First-principles data

- p(2×1)-O/Mo(110) (0.5 ML, threefold hollow), Cl atom (bonded to 3 Mo of the surface) of reacted TaCl5 (split into Cl4Ta (on Mo and O) and Cl (on Mo)), coverage 0.89 per nm²: PBEsol ΔSCF on r2SCAN+rVV10 geometries (remark: not checked against measurements; other products may be lower) Cl 2p3/2 CLS w.r.t. site-averaged Ta-bound Cl in TaCl5(g) (adsorbate-free surface WF added) -1.80 eV
- pristine TiN (100) facet, Cl atom (bonded to Al, and to Ti of the surface; one of 3 alike) of intact adsorbed AlCl3, coverage 0.86 per nm²: r2SCAN ΔSCF on r2SCAN+rVV10 geometries (remark: not checked against measurements) chemical shift of the chlorine 2p3/2 binding energy relative to chlorine bonded to aluminum in AlCl3 vapour, corrected by adding the work function of the adsorbate-free surface -3.32 eV, initial-state component of the Cl 2p3/2 binding energy shift with respect to Cl bound to Al in gaseous AlCl3, vacuum-referenced by adding the adsorbate-free surface's work function -1.13 eV, screening term in ΔE_B(Cl 2p3/2) relative to Al-bound Cl in AlCl3(g), with the adsorbate-free work function φ added to the Fermi-referenced E_B -2.19 eV
- bare monoclinic ZrO2(-111), Cl atom (bonded to Hf, and to Zr of the surface; one of 2 alike) of intact adsorbed HfCl4, coverage 0.75 per nm²: HSE06 ΔSCF on r2SCAN+rVV10 geometries (remark: not checked against measurements; partly dissociated, with a bond stretched by over 18%) Cl 2p3/2 XPS chemical shift referenced to the Cl atom bonded to Hf in the free HfCl4 molecule -2.55 eV
- pristine NiAl (110) facet, Cl atom (in Cl3Ge; bonded to Ge) of reacted GeCl4 (split into Cl3Ge (on Al and Ni) and Cl (on Al and Ni)), coverage 1.08 per nm²: r2SCAN ΔSCF on r2SCAN+rVV10 geometries (remark: not checked against measurements; other products may be lower) chemical shift of the chlorine 2p3/2 binding energy relative to chlorine bonded to germanium in GeCl4 vapour, corrected by adding the work function of the adsorbate-free surface -3.01 eV, initial-state component of the Cl 2p3/2 binding energy shift with respect to Cl bound to Ge in gaseous GeCl4, vacuum-referenced by adding the adsorbate-free surface's work function -0.63 eV, screening term in ΔE_B(Cl 2p3/2) relative to Ge-bound Cl in GeCl4(g), with the adsorbate-free work function φ added to the Fermi-referenced E_B -2.38 eV
- hydroxylated wurtzite ZnO(0001) with a bridging OH density of 5.6 × 10¹⁴ cm⁻², Cl atom (in ClMoO2; bonded to Mo, and to Zn of the surface) of the adsorbed product of the step O-H* + MoO2Cl2 → O-MoO2Cl* + HCl, coverage 0.92 per nm²: PBEsol ΔSCF on r2SCAN+rVV10 geometries (remark: not checked against measurements; the slab has an unscreened polarization field; the product may have lower forms) Cl 2p3/2 XPS chemical shift referenced to the Cl atom bonded to Mo in the free MoO2Cl2 molecule -4.78 eV
- Ir(111), with a quarter layer of O in fcc hollows (2×2), Cl atom (bonded to 3 Ir of the surface) of reacted ClF3 (split into Cl (on Ir) and 3 × F (on Ir)), coverage 0.98 per nm²: r2SCAN ΔSCF on r2SCAN+rVV10 geometries (remark: not checked against measurements; other products may be lower) chlorine 2p3/2 core-electron binding energy shift (ΔCEBE) from Cl bonded to 3 F in gaseous ClF3, after addition of the work function of the surface without adsorbate -9.07 eV, initial-state (IS) shift of the Cl 2p3/2 core-electron binding energy from that of Cl attached to 3 F in gaseous ClF3, corrected by adding the adsorbate-free surface's work function -4.49 eV, screening contribution ΔE_scr to the Cl 2p3/2 XPS shift from Cl with 3 F nearest neighbours in ClF3 vapour, after adding the surface's pre-adsorption work function -4.58 eV
- 0.25 ML O(hcp)/Ru(0001)-(2×2), Cl atom (bonded to Mo; one of 2 alike) of intact adsorbed MoCl5, coverage 0.99 per nm²: RPBE ΔSCF on r2SCAN+rVV10 geometries (remark: not checked against measurements; at best metastable, as a reacted form is lower) chemical shift of the chlorine 2p3/2 binding energy relative to chlorine bonded to hydrogen in HCl vapour, corrected by adding the work function of the adsorbate-free surface -5.17 eV
- amorphous Al2O3 surface at a coverage of 7.2 OH per nm², Cl atom (bonded to In; Cl-In 2.45 Å) of intact adsorbed InCl3, coverage 0.90 per nm²: PBEsol ΔSCF on r2SCAN+rVV10 geometries (remark: not checked against measurements; one small patch, and a learned potential made the glass; the surface is metastable, as it has a lower form; a bond of the surface opens) Cl 2p3/2 XPS chemical shift referenced to the Cl atom bonded to In in the free InCl3 molecule -2.64 eV
- α-cristobalite SiO2(101) with 4.9 NH2 per nm², Cl atom (in Cl3Hf; bonded to Hf; one of 3 alike) of the adsorbed product of the step N-H* + HfCl4 → N-HfCl3* + HCl, coverage 0.61 per nm²: r2SCAN ΔSCF on r2SCAN+rVV10 geometries (remark: not checked against measurements; one of several forms of this termination; the surface is metastable, as it has a lower form; the product may have lower forms) Cl 2p3/2 XPS chemical shift referenced to the Cl atom bonded to Hf in the free HfCl4 molecule -3.68 eV, Cl 2p3/2 initial-state shift vs. Hf-bound Cl in HfCl4(g) -2.96 eV, Cl 2p3/2 BE shift due to final-state effects, referenced to Cl bound to Hf in HfCl4 vapor -0.72 eV
- pristine RuAl (110) facet, Cl atom (bonded to Si, and to Ru of the surface; one of 2 alike) of intact adsorbed SiMeCl3, coverage 1.00 per nm²: RPBE ΔSCF on r2SCAN+rVV10 geometries (remark: not checked against measurements; at best metastable, as a reacted form is lower) core-level Cl 2p3/2 binding-energy shift (relative to Cl bonded to Si in gaseous SiMeCl3, after adding the adsorbate-free surface's work function) -1.14 eV
- 4H-SiC(0001) with each outermost Si capped by one OH, Cl atom (in ClMoO2; bonded to Mo) of the adsorbed product of the step O-H* + MoO2Cl2 → O-MoO2Cl* + HCl, coverage 1.02 per nm²: PBEsol ΔSCF on r2SCAN+rVV10 geometries (remark: not checked against measurements; an idealized termination; the product may have lower forms) Cl 2p3/2 XPS chemical shift referenced to the Cl atom bonded to Mo in the free MoO2Cl2 molecule -3.19 eV
- beta-Si3N4 (0001) (clean surface), Cl atom (bonded to Si, and to Si of the surface) of intact adsorbed SiMe3Cl, coverage 0.67 per nm²: PBEsol ΔSCF on r2SCAN+rVV10 geometries (remark: not checked against measurements; the surface is metastable, as it has a lower form; at best metastable, as a reacted form is lower) Cl 2p3/2 XPS chemical shift from Cl bound to Si in gas-phase chlorotrimethylsilane (TMSCl) 1.02 eV
- pristine Cu(111), Cl atom (in Cl2OP; bonded to P) of reacted POCl3 (split into Cl2OP (on Cu) and Cl (on Cu)), coverage 1.14 per nm²: r2SCAN ΔSCF on r2SCAN+rVV10 geometries (remark: not checked against measurements; other products may be lower) chemical shift of the chlorine 2p3/2 binding energy relative to chlorine bonded to phosphorus in POCl3 vapour, corrected by adding the work function of the adsorbate-free surface -3.32 eV, initial-state component of the Cl 2p3/2 binding energy shift with respect to Cl bound to P in gaseous POCl3, vacuum-referenced by adding the adsorbate-free surface's work function -0.77 eV, screening term in ΔE_B(Cl 2p3/2) relative to P-bound Cl in POCl3(g), with the adsorbate-free work function φ added to the Fermi-referenced E_B -2.55 eV
- hydroxylated m-HfO2(-111) slab with 2.3 singly coordinated and 2.3 bridge-bonded OH groups per nm² of surface, Cl atom (bonded to Si; accepting an H bond from O) of intact adsorbed Si(nPr)Cl3, coverage 0.76 per nm²: r2SCAN ΔSCF on r2SCAN+rVV10 geometries (remark: not checked against measurements; at best metastable, as a reacted form is lower) core-level Cl 2p3/2 binding-energy shift (relative to Cl bonded to Si in gaseous Si(nPr)Cl3) -2.11 eV, initial-state part of the Cl 2p3/2 shift (relative to Cl bonded to Si in gaseous Si(nPr)Cl3) -0.89 eV, final-state (screening) part of the Cl 2p3/2 shift (relative to Cl bonded to Si in gaseous Si(nPr)Cl3) -1.22 eV
- adsorbate-free Si(100) with buckled Si-Si dimers in a p(2×2) arrangement, Cl atom (bonded to Si of the surface; one of 2 alike) of reacted MoOCl4 (split into Cl2MoO (on Si) and 2 × Cl (on Si)), coverage 0.85 per nm²: HSE06 ΔSCF on r2SCAN+rVV10 geometries (remark: not checked against measurements; other products may be lower) Cl 2p3/2 XPS chemical shift referenced to the Cl atom bonded to Mo in the free MoOCl4 molecule -1.89 eV
- C-type (bixbyite) In2O3(111) without adsorbates, Cl atom (bonded to 2 In of the surface) of the adsorbed product of the step HfCl4 → HfCl3* + Cl*, coverage 0.56 per nm²: HSE06 ΔSCF on r2SCAN+rVV10 geometries (remark: not checked against measurements; the product may have lower forms) Cl 2p3/2 XPS chemical shift referenced to the Cl atom bonded to Hf in the free HfCl4 molecule -2.64 eV
- clean (101)-oriented anatase-type TiO2 surface, Cl atom (in Cl3MoO; bonded to Mo, and to Ti of the surface) of reacted MoOCl4 (split into Cl3MoO (on O and Ti) and Cl (on Ti)), coverage 0.86 per nm²: r2SCAN ΔSCF on r2SCAN+rVV10 geometries (remark: not checked against measurements; other products may be lower) Cl 2p3/2 XPS chemical shift referenced to the Cl atom bonded to Mo in the free MoOCl4 molecule -1.82 eV, Cl 2p3/2 initial-state shift vs. Mo-bound Cl in MoOCl4(g) -0.71 eV, Cl 2p3/2 BE shift due to final-state effects, referenced to Cl bound to Mo in MoOCl4 vapor -1.11 eV
- amorphous InGaZnO4 surface at a coverage of 6.9 OH per nm², Cl atom (bonded to Ga of the surface) of reacted SiHCl3 (split into Cl2HSi (on O) and Cl (on Ga)), coverage 0.86 per nm²: PBEsol ΔSCF on r2SCAN+rVV10 geometries (remark: not checked against measurements; one small patch, and a learned potential made the glass; the surface is metastable, as it has a lower form; other products may be lower) Cl 2p3/2 XPS chemical shift referenced to the Cl atom bonded to Si in the free SiHCl3 molecule -3.11 eV
- bare CoSi2(111), ending in a Si-Co-Si trilayer, Cl atom (bonded to Si of the surface) of reacted MoCl5 (split into Cl3Mo (on Co and Si), Cl (on Co and Si) and Cl (on Si)), coverage 0.91 per nm²: RPBE ΔSCF on r2SCAN+rVV10 geometries (remark: not checked against measurements; other products may be lower) chemical shift of the chlorine 2p3/2 binding energy relative to chlorine bonded to hydrogen in HCl vapour, corrected by adding the work function of the adsorbate-free surface -4.00 eV
- pristine Co(0001), Cl atom (in Cl3MoO; bonded to Mo, and to 2 Co of the surface) of the adsorbed product of the step MoOCl4 → MoOCl3* + Cl*, coverage 1.19 per nm²: PBEsol ΔSCF on r2SCAN+rVV10 geometries (remark: not checked against measurements; the product may have lower forms) chemical shift of the chlorine 2p3/2 binding energy relative to chlorine bonded to molybdenum in MoOCl4 vapour, corrected by adding the work function of the adsorbate-free surface -2.06 eV
- hydroxylated rutile SnO2(110), with 4.7 terminal OH and 4.7 bridging OH per nm², Cl atom (in Cl3Hf; bonded to Hf; accepting an H bond from O; one of 3 alike) of the adsorbed product of the step O-H* + HfCl4 → O-HfCl3* + HCl, coverage 0.78 per nm²: r2SCAN ΔSCF on r2SCAN+rVV10 geometries (remark: not checked against measurements; the product may have lower forms) Cl 2p3/2 XPS chemical shift referenced to the Cl atom bonded to Hf in the free HfCl4 molecule -2.34 eV, Cl 2p3/2 initial-state shift vs. Hf-bound Cl in HfCl4(g) -1.35 eV, Cl 2p3/2 BE shift due to final-state effects, referenced to Cl bound to Hf in HfCl4 vapor -0.99 eV
- clean NiSi(010) slab (Miller indices referred to the Pnma cell with b shortest), Cl atom (bonded to Si of the surface) of reacted SiCl2 (split into ClSi (on Ni and Si) and Cl (on Si)), coverage 0.89 per nm²: RPBE ΔSCF on r2SCAN+rVV10 geometries (remark: not checked against measurements; the thin slab distorts; the surface is metastable, as it has a lower form; other products may be lower) chemical shift of the chlorine 2p3/2 binding energy relative to chlorine bonded to silicon in SiCl2 vapour, corrected by adding the work function of the adsorbate-free surface -2.92 eV
- bare MgO(100), Cl atom (bonded to Si, and to Mg of the surface) of intact adsorbed SiMe3Cl, coverage 0.71 per nm²: HSE06 ΔSCF on r2SCAN+rVV10 geometries (remark: not checked against measurements; at best metastable, as a reacted form is lower) Cl 2p3/2 XPS chemical shift from Cl bound to Si in gas-phase chlorotrimethylsilane (TMSCl) -0.48 eV
- pristine W(110), Cl atom (bonded to 3 W of the surface) of reacted TaCl5 (split into Cl4Ta (on W) and Cl (on W)), coverage 0.88 per nm²: RPBE ΔSCF on r2SCAN+rVV10 geometries (remark: not checked against measurements; other products may be lower) Cl 2p3/2 CLS w.r.t. site-averaged Ta-bound Cl in TaCl5(g) (adsorbate-free surface WF added) -1.61 eV
- pristine Rh(111), Cl atom (in AlCl2; bonded to Al, and to Rh of the surface) of the adsorbed product of the step AlCl3 → AlCl2* + Cl*, coverage 1.01 per nm²: PBEsol ΔSCF on r2SCAN+rVV10 geometries (remark: not checked against measurements; the product may have lower forms) chemical shift of the chlorine 2p3/2 binding energy relative to chlorine bonded to aluminum in AlCl3 vapour, corrected by adding the work function of the adsorbate-free surface -2.70 eV